First-principles data

With r2SCAN+rVV10, we obtain for the reaction O-H* + SiH2(NHtBu)2 → O-SiH2(NHtBu)* + tBuNH2 (first ligand exchange) on α-cristobalite SiO₂(101) surface with a single-silanol density of 4.9 nm⁻² (lateral cell area of 1.63 nm²) (remark: this method missed its lab check on barriers) an Ea from the adsorbed state of 0.38 eV, an ETS relative to separated reactants of -0.78 eV, an energy barrier of the reverse surface reaction, from adsorbed products of 0.92 eV and an overall kinetic barrier for reaction and desorption (largest cumulative climb between any state and a later one) of 0.49 eV.

Calculations on the reaction Si-H* + SiH3(NSi2H6) → Si-NSi2H6* + SiH4 on Si(100) (2×1) reconstructed surface with every dimer atom capped by one H (slab cell with a surface area of 1.18 nm²) with optB88-vdW//r2SCAN+rVV10 (remark: r2SCAN+rVV10 missed its lab check on barriers; the saddle covers only part of the step) yield an activation barrier relative to the adsorbed state of 1.69 eV and an ETS relative to the separated reactants of 1.11 eV.